| compound | case | theory | μ(Co solute) [μB] |
|---|---|---|---|
| Co at the Σ17 symmetric tilt GB in fcc Cu with boundary plane (410) and tilt axis [001] | substituted for Cu, areal solute concentration 3.79 atoms/nm² | LDA | 1.55 |